| Formula | Space group | Functional | Result |
|---|---|---|---|
| CsSbF₆ | R-3 | DFT-r2SCAN | density 4.23 g/cm³; formation energy with respect to competing phases -99 meV atom⁻¹; crystal binding energy relative to isolated atoms 3.86 eV per atom |
| BiLi₃O₄ | P4₂/mnm | DD-r²SCANH with spin-orbit coupling | calculated band-gap energy 3.49 eV |